Calculated properties

Within GGA-PBEsol, cubic BeHg3Te4 (P-43m) is found to have a bulk modulus B of 46 GPa.